Calculated properties

Q: What does RPBE-D3//r2SCAN+rVV10 give for GeH4 on m-HfO2(-111) bearing 2.3 singly coordinated OH, 2.3 bridging OH and 2.3 molecular H2O per nm² (coverage 0.76 per nm², intact) (remark: not checked against measurements)?
A: The adsorption energy E_ads (negative = exothermic) is -0.33 eV.

Q: What does r2SCAN on r2SCAN+rVV10 geometries give for an F atom (bonded to Ta; accepting an H bond from O; one of 5 alike) of intact adsorbed TaF5 on hydroxylated α-Al2O3(0001) slab carrying 15.3 bridging OH groups per square nanometer of surface (coverage 0.73 per nm²) (remark: a bond of the surface opens)?
A: The F Bader charge (ground state) is -0.67 e, the Bader charge on core-ionised F, counting the hole's positive charge is 0.04 e, the screening electrons gained by the adsorbate with the core hole (Bader count, which overstates charge transfer) is 0.13 and the spread of the F 1s initial-state shifts across like atoms (highest minus lowest) is 0.13 eV.

Task: estimate the a mean-field microkinetic model on r2SCAN+rVV10//rev-vdW-DF2 (worse than guessing on published processes) result for thermal ALD of Ru on Ru(0001) from [RuCl2(CO)3]2, then N2O (doses: 10 Pa for 2 s then 100 Pa for 10 s, with 5 s purges) (remark: this model missed its lab check; the model has no sink for the precursor's carbon, so any that stays limits growth; no growth of Ru, with solid RuO2 favoured; that may be false, as this functional puts deposition too far uphill).
Answer: net Ru GPC at 100 °C 0.00 atoms/nm², net Ru GPC at 200 °C 0.00 atoms/nm² and net Ru GPC at 300 °C 0.00 atoms/nm²

Task: estimate the optB88-vdW//r2SCAN+rVV10 result for trimethoxy(propyl)silane adsorbed on clean (110) surface of tungsten (1.13 nm² cell) (remark: not checked against measurements; the adsorbed molecule has a nearly broken bond).
Answer: molecular adsorption energy, E(surface + molecule) − E(surface) − E(molecule) -2.00 eV

Q: What does DD-PBE0 give for interstitial H in amorphous In-Ga-Zn oxide (In:Ga:Zn = 1:3:2) (mean over sites) (remark: a learned potential made the glass; not checked against measurements)?
A: The lowest single-hop barrier for proton transfer to another O, charge +1 is 0.72 eV.

Task: estimate the optB88-vdW//rev-vdW-DF2 result for OSiO(a) → SiO(a) + O(a) on the Rh(111) facet (remark: the same calculation in rev-vdW-DF2 missed its lab check).
Answer: reaction barrier measured from the adsorbed reactant 0.65 eV

Q: What does r²SCAN give for ordered Sb-for-As substitution (1 per 4 As sites) in GaAs (gallium arsenide) (space group F-43m) (neutral Ga4As3Sb cell of symmetry P-43m, in tension along [111], other stresses relaxed)?
A: The strain perpendicular to both the pulling direction and [1-10] at 1% axial extension is -0.2 %, the strain perpendicular to both the pulling direction and [1-10] at 2.5% axial extension is -0.4 %, the strain perpendicular to both the pulling direction and [1-10] at 5% axial extension is -0.7 %, the strain perpendicular to both the pulling direction and [1-10] at 7.5% axial extension is -1.0 %, the strain perpendicular to both the pulling direction and [1-10] at 10% axial extension is -1.2 % and the strain perpendicular to both the pulling direction and [1-10] at 12.5% axial extension is -1.4 %.

Q: What does optB88-vdW//rev-vdW-DF2 give for the reaction 37/2 Mo(s) + Mo(C6H6)(CO)3(g) → 9 Mo2C(s) + 3/2 MoO2(s) + 3 H2(g) (remark: this method missed its lab check, putting depositions too far uphill)?
A: The electronic energy change of the reaction, ΔE is -9.96 eV, the reaction free energy at 200 °C with each gas at 1 bar is -11.28 eV, the reaction free energy at 300 °C with each gas at 1 bar is -11.36 eV and the reaction free energy at 400 °C with each gas at 1 bar is -11.47 eV.

Task: estimate the LAK ΔSCF on r2SCAN geometries result for an O atom (of a hydroxyl; neighbours Ga at 1.92 Å (which has 3 O), In at 2.32 Å (6 O), In at 2.34 Å (6 O); H at 0.970 Å; 0.97 Å from the defect) at an O vacancy holding two H (charge +2; as one H on metal and a hydroxyl; the missing O was bonded to 2 In and 2 Ga; nearest metals Ga at 2.0 Å, In at 2.2 Å, Ga at 2.2 Å, In at 2.7 Å and Ga at 3.4 Å) in a-InGaO (In:Ga = 3:1) (remark: a learned potential made the glass; without the cell's charged background, about 0.2 eV higher per unit of positive charge).
Answer: core-electron binding energy shift ΔCEBE of O 1s from the O mean in the defect-free film 2.56 eV

Task: estimate the LAK on r2SCAN geometries result for an O atom (bonded to 1 In and 3 Zn; 3.79 Å from the defect) at interstitial H (charge -1; as a hydroxyl; nearest metals Zn at 2.4 Å, Zn at 2.5 Å, In at 2.6 Å, In at 2.6 Å and In at 3.1 Å) in amorphous In-Ga-Zn oxide (In:Ga:Zn = 5:1:6) (remark: such values missed their lab check; a learned potential made the glass; it may ionize in a larger cell; metals trap two of the electrons, and in HSE06 such forms are almost never as stable as charge +1; includes a lasting rearrangement of the glass).
Answer: C_Q (e²qQ/h) of ¹⁷O -1.69 MHz

Q: What does a collision-limit estimate on CCSD(T)//PBE0-D3(BJ) give for the gas-phase reaction SiH3(hfac) → SiH3 + hfac (hfac: hexafluoroacetylacetonato) (remark: not checked against measurements)?
A: The upper-limit estimate of log10(k∞ / s⁻¹) at T = 200 °C is -25.3, the upper-limit estimate of log10(k∞ / s⁻¹) at T = 300 °C is -17.5 and the upper-limit estimate of log10(k∞ / s⁻¹) at T = 400 °C is -12.0.

Q: What does DD-RSH-CAM give for a La_Zr center in ordered Hf0.5Zr0.5O2 (space group Cmmm) (remark: a lower state may be missing; the carriers may be the host's own; a charge may not be stable; a further charge may be stable; this method missed its lab check)?
A: The q_max (stable charge states) is 1 e.

Task: estimate the r2SCAN+rVV10 result for the reaction Si-C + NH3 → Si-NH2 + H-C of one molecule with one Si-C bond in amorphous SiCN:H with a hydrogen content of 21 at.% (simulation cell Si46N32C26H28) (at one 1.91 Å bond picked as typical, with the attacked Si bonded to 2 N and 2 C, and the leaving C to 4 Si at angles of 98°, 118° and 137° to the bond, in the product) (remark: the glass is a bond-switching model; other bonds change too).
Answer: QTAIM charge of the attacked Si center 2.87 e, Bader charge q(C) of the leaving atom -2.10 e, Bader charge q of the N from the incoming molecule -1.63 e and q_Bader(transferred H) -0.02 e

Q: What does HSE give for wurtzite Al0.67Sc0.33N with Y on 8.33% of the cation sites (stress-free, one quasi-random Al28Sc16Y4N48 cell) (remark: not checked against measurements)?
A: The cell length a is 3.328 Å and the c is 5.022 Å.

Task: estimate the transition-state theory on rev-vdW-DF2//r2SCAN+rVV10 result for the reaction HfCl4 → HfCl3* + Cl* at a full inhibitor layer of aniline (bound by aniline → C6H6N* + ½ H2; 2.6 per nm²) on clean (110) surface of molybdenum (1.54 nm² cell, gas at 10 Pa) (remark: not checked against measurements; an unconfirmed saddle; the inhibitors move aside, over an unknown barrier; with estimated vibrations).
Answer: Arrhenius Ea of the reaction from the adsorbed state at 250 °C 1.02 eV, decadic logarithm of the rate coefficient in s⁻¹ for reaction out of the adsorbed state at 250 °C 3.3, log10(k_rev/s⁻¹) at 250 °C 5.4 and log10 of the site-normalised forward rate (s⁻¹) at 250 °C, reverse step neglected -5.6

Task: estimate the PBE0-D3(BJ)//ωB97X-D3(BJ) result for gaseous GaH3(PMe3) (name: trihydrido(trimethylphosphine)gallium) (remark: not checked against measurements; the ion is at best metastable; a dipole-bound anion wouldn't show in this basis).
Answer: adiabatic electron affinity (AEA) with the anion as a loose complex of fragments -0.45 eV

Task: estimate the r²SCAN result for the Si adatom on Si-terminated MnP-type PdSi(100) (ideal cut) (remark: not checked against measurements; another, rearranged cut of this plane is lower; this ideal face wouldn't be stable in equilibrium).
Answer: E_f,eff (300 °C, stoichiometric bulk reference) -0.88 eV

Task: estimate the LAK ΔSCF on r2SCAN geometries result for a Zn atom (with a share of the trapped electrons; neighbours O at 1.90, 1.98 and 2.20 Å; nearest metal Ga at 2.51 Å; 1.75 Å from the defect) at an O vacancy (charge 0; the missing O was bonded to 1 Ga and 3 Zn; nearest metals Ga at 1.6 Å, Zn at 1.7 Å, Zn at 2.5 Å, Zn at 2.6 Å and Zn at 3.7 Å) in underdense amorphous InGaZnO4 of density 5.24 g/cm³ (remark: not checked against measurements; a learned potential made the glass).
Answer: core-electron binding energy shift ΔCEBE of Zn 2p from the Zn mean in the defect-free film -0.19 eV

Q: What does DFT-LDA give for t-ZrO2:Gd (P42/nmc) with 6.25% Gd on the cation sublattice and 1.56% charge-compensating V_O on the O sublattice (clamped to the polar phase's (111) plane at +3% biaxial strain, in its own lowest orientation, one quasi-random Zr30Gd2O63 cell) (remark: the same calculation in r2SCAN+rVV10 missed its lab check; the tetragonal cell is distorted, and is tetragonal only on average)?
A: The total energy referenced to the monoclinic film is 4.7 meV per formula unit.

Task: estimate the PBE0-D3(BJ)//ωB97X-D3(BJ) result for gaseous AgCl(N2) (name: chloro(dinitrogen)silver) (remark: not checked against measurements).
Answer: vertical IP 9.76 eV, adiabatic ionisation potential (AIP) 9.72 eV, adiabatic electron affinity (AEA) with the anion as a loose complex of fragments 1.07 eV and vertical detachment energy (VDE) of the anion as a loosely bound fragment complex 1.71 eV

Task: estimate the HSE06 on r2SCAN geometries result for an H atom (neighbours Zn at 1.67 Å (which has 3 O), Zn at 1.71 Å (3 O); nearest O at 2.94 and 2.95 Å) at an O vacancy holding two H (charge 0; as two H on metals; the missing O was bonded to 1 Ga and 2 Zn; nearest metals Zn at 1.8 Å, Zn at 1.9 Å, Ga at 2.4 Å, Zn at 3.3 Å and Ga at 3.3 Å) in amorphous In-Ga-Zn oxide (In:Ga:Zn = 1:1:4) (remark: such values missed their lab check, which had only other elements; a learned potential made the glass).
Answer: nuclear quadrupole coupling constant C_Q of ²H 0.061 MHz and asymmetry parameter η of the electric field gradient tensor 0.42

Q: What does scalar-relativistic ωB97M-V give for an isolated pair of neutral Zr and Ru atoms (lowest electronic state found, head-on collision, by centre-of-mass energy) (remark: not checked against measurements)?
A: The internuclear separation at closest approach for E = 1 eV is 1.600 Å, the internuclear separation at closest approach for E = 3 eV is 1.559 Å, the internuclear separation at closest approach for E = 10 eV is 1.463 Å, the internuclear separation at closest approach for E = 30 eV is 1.317 Å, the internuclear separation at closest approach for E = 100 eV is 1.108 Å and the internuclear separation at closest approach for E = 300 eV is 0.902 Å.

Q: What does harmonic transition-state theory on rev-vdW-DF2 give for the reaction Ti(N(CH3)2)2(CH3)Cl* → Ti(N(CH3)2)2Cl* + CH3* on Al-terminated Al3Ti(110) (remark: this method missed its lab check on barriers)?
A: The log10 of the rate constant of the forward reaction in s⁻¹ at 200 °C is 8.4, the log10 of the rate constant of the forward reaction in s⁻¹ at 300 °C is 9.3, the log10 of the rate constant of the forward reaction in s⁻¹ at 400 °C is 9.9 and the base-10 logarithm of the per-site reverse rate constant in s⁻¹ at 300 °C and unit coverages is 5.5.

Task: estimate the r²SCAN result for a melt-quenched W2B film of about 10 Å thickness between two fcc Cu(111) crystals (the lowest in energy of 3 small samples, listed from the bottom up, close-packed rows parallel, the two leads aligned) (remark: this method missed its lab check; a learned potential made the glass; the film has reacted with the leads).
Answer: unrelaxed work of separation at the weakest rigid cut 3.09 J/m^2, relaxed work of separation at the weakest rigid cut 3.04 J/m^2, rigid W_sep at the lower Cu/W2B interface 3.83 J/m^2 and rigid work of adhesion of the W2B/top Cu interface 3.56 J/m^2

Q: What does PBEsol ΔSCF on r2SCAN+rVV10 geometries give for a Cl atom (in Cl3Hf; bonded to Hf; one of 3 alike) of the adsorbed product of the step Si-H* + HfCl4 → Si-HfCl3* + HCl on H-terminated Si(111) (one H per top-layer Si atom) (coverage 0.87 per nm²) (remark: not checked against measurements; the product may have lower forms)?
A: The Cl 2p3/2 CLS vs. Hf-bonded Cl in gas-phase HfCl4 is -1.62 eV.

Task: estimate the r2SCAN+rVV10 result for HfF4 adsorbate on non-crystalline SiO2 with an areal density of 4.1 OH groups per nm² (coverage 0.69 per nm², intact) (remark: one small patch, and a learned potential made the glass; the surface is metastable, as it has a lower form).
Answer: energy cost of deforming the surface to its adsorbed geometry 0.57 eV, adsorbate deformation energy 0.83 eV, adsorbate-surface interaction energy E_int at the adsorbed geometry -3.08 eV, non-local van der Waals contribution to the adsorption energy -0.26 eV, change in vibrational zero-point energy (ZPE) due to adsorption 0.03 eV and largest harmonic wavenumber of the adsorbed species 686 cm^-1

Task: estimate the GGA-PBEsol result for rutile TiO2 with 1 Al for Ti and 1 F for O in 8 formula units (lowest arrangement found, (001) film at 0% biaxial strain, space group Cm, the ideal rutile cell's axes a ≤ b) (remark: not checked against measurements; the cell is polar, so this may be a frozen ferroelectric's response; undoped rutile TiO2 comes out much too soft; includes local shifts around the defects).
Answer: ionic polarization calculated from formal charges 10.3 μC cm⁻²

Q: What does r²SCAN give for an In atom (neighbours O at 2.04, 2.07, 2.12 and 2.17 Å; nearest metal Zn at 2.95 Å; 2.57 Å from the defect) at an O vacancy (charge +1; the missing O was bonded to 4 In; nearest metals In at 2.0 Å, In at 2.3 Å, In at 2.4 Å, In at 2.6 Å and In at 3.7 Å) in amorphous phase of In-Ga-Zn-O with 5:1:3 cation stoichiometry (remark: a learned potential made the glass; it may ionize in a larger cell; this form is never the stable one in HSE06)?
A: The s-channel spin population in the atom's projector augmented-wave sphere is 0.002 electrons, the p-orbital spin population in the atom's PAW sphere is 0.000 electrons and the d component of the site-projected spin magnetisation (PAW sphere) is 0.001 electrons.

Q: What does harmonic transition-state theory on RPBE//rev-vdW-DF2 give for the reaction CH2CO* → CH2* + CO* on Ir(211) (remark: the saddle is mainly another motion than the bond's breaking)?
A: The log10 of the rate constant of the forward reaction in s⁻¹ at 200 °C is 12.4, the log10 of the rate constant of the forward reaction in s⁻¹ at 300 °C is 12.4, the log10 of the rate constant of the forward reaction in s⁻¹ at 400 °C is 12.4, the base-10 logarithm of the per-site reverse rate constant in s⁻¹ at 300 °C and unit coverages is -0.4 and the log10 of the reactive sticking coefficient at 300 °C is 0.0.

Q: What does rev-vdW-DF2 give for N2 adsorbed on Al-terminated Al3Ta(110)?
A: The vibrational zero-point energy change accompanying adsorption is 0.03 eV, the Bader charge on the adsorbate (net) is -2.76 e, the ΔWF on adsorption, 1.4 nm² per adsorbate is 0.08 eV and the highest-frequency harmonic mode of the adsorbate is 720 cm^-1.

Q: What does TASK give for V_O near the a-Al2O3/a-InGa3Zn2O8 interface (4.0 Å into the amorphous InGa3Zn2O8 from interface 1, at a site bonded to 2 Ga + 1 In) (remark: one site in one model; a nearby site is lower; a lower state of another sort isn't counted; not converged with the cell's size; a lower structure may be missing; the same calculation in HSE06 missed its lab check)?
A: The spacing of the (q/q−1) and (q+1/q) charge transition levels, U_eff = ε(q/q−1) − ε(q+1/q), at q = +1 is -0.63 eV.

Q: What does r²SCAN give for Pd_Cu at the (111) extrinsic stacking fault in Cu (copper) (space group Fm-3m) (remark: not checked against measurements)?
A: The segregation energy at the site closest to the fault plane (negative = bound) is 0.008 eV and the E_seg at the most stable site near the fault, negative for binding is 0.003 eV.